Calculated properties

[optPBE-vdW] PdTeI [P4_2/mmc], bromine atom occupying a tellurium lattice site (Br_Te), 1 in every 8 substituted: near-Fermi-level density of states (DOS, window half-width ≈ 0.4 eV) = 0.491 states/eV per atom
[HSE06+D3(BJ)] Ta4SbS7 [C2/m], pair in the close arrangement: near-Fermi-level density of states (DOS, window half-width ≈ 0.4 eV) = 0.383 states/eV per atom
[DFT-r2SCAN] GaNb2C MAX phase, chromium atom occupying a niobium lattice site (Cr_Nb), 1 in every 16 substituted: near-Fermi-level density of states (DOS, window half-width ≈ 0.4 eV) = 0.422 states/eV per atom
[v2-sregTM] Al2CuO4 [Fd-3m], rhenium atom occupying an aluminum lattice site (Re_Al), 1 in every 8 substituted: near-Fermi-level density of states (DOS, window half-width ≈ 0.4 eV) = 0.434 states/eV per atom, electron spin polarization in an energy window around EF = -31.39 %, total magnetization of the cell = 1.917 Bohr magnetons, maximum local spin moment = 0.520 Bohr magnetons
[DFT-HSE06] Mo6Ti2CN3 [C2], neutral molybdenum vacancy (V_Mo) (next to 3 N), 36-atom simulation cell: near-Fermi-level density of states (DOS, window half-width ≈ 0.4 eV) = 0.377 states/eV per atom
[N12] Cu2AgLa8 [C2/m]: near-Fermi-level density of states (DOS, window half-width ≈ 0.4 eV) = 1.373 states/eV per atom
[BLYP] Nb [Im-3m], chromium on a lattice site (Cr_Nb), 1 in every 32 substituted: near-Fermi-level density of states (DOS, window half-width ≈ 0.4 eV) = 1.415 states/eV per atom
[AM05] Ga4Au3La2Mg [P-4m2], neutral native magnesium interstitial (Mg_i), 30-atom simulation cell: near-Fermi-level density of states (DOS, window half-width ≈ 0.4 eV) = 0.436 states/eV per atom
[DFT-PBEsol] Al2ZnNi3 [P4/mmm], lead atom occupying an aluminum lattice site (Pb_Al), 1 in every 8 substituted: near-Fermi-level density of states (DOS, window half-width ≈ 0.4 eV) = 0.504 states/eV per atom
[DFT-r2SCAN] Cr4GeC2P [P-6m2], selenium atom occupying a phosphorus lattice site (Se_P), 1 in every 4 substituted: near-Fermi-level density of states (DOS, window half-width ≈ 0.4 eV) = 0.605 states/eV per atom, electron spin polarization in an energy window around EF = 38.35 %, total magnetization of the cell = 34.53 Bohr magnetons, maximum local spin moment = 2.219 Bohr magnetons
[vdW-DF2] AuScBa [P4/nmm], hafnium atom occupying a scandium lattice site (Hf_Sc), 1 in every 8 substituted: near-Fermi-level density of states (DOS, window half-width ≈ 0.4 eV) = 1.218 states/eV per atom
[DFT-PBEsol] Nb5BSi3 [P6_3/mcm], aluminum atom occupying a boron lattice site (Al_B), 1 in every 4 substituted: near-Fermi-level density of states (DOS, window half-width ≈ 0.4 eV) = 0.459 states/eV per atom
[r²SCAN+D3(BJ)] 2H-NbS2 [P63/mmc], Sr substituting for Nb, 1 in 8 (remark: doubtful: the cells may differ in a second way, such as a distortion that only some of them made, so their differences needn't come from the stated change): near-Fermi-level density of states (DOS, window half-width ≈ 0.4 eV) = 0.561 states/eV per atom
[MGGAC] NbTiC [R-3m], neutral antisite titanium on the niobium sublattice (Ti_Nb), 24-atom simulation cell: near-Fermi-level density of states (DOS, window half-width ≈ 0.4 eV) = 0.626 states/eV per atom
[DFT-PBEsol] InCuBa3 [C2/m], neutral copper vacancy (V_Cu), 30-atom simulation cell: near-Fermi-level density of states (DOS, window half-width ≈ 0.4 eV) = 1.072 states/eV per atom
[DFT-r2SCAN] BaCuSnSb [P21/m]: near-Fermi-level density of states (DOS, window half-width ≈ 0.4 eV) = 0.371 states/eV per atom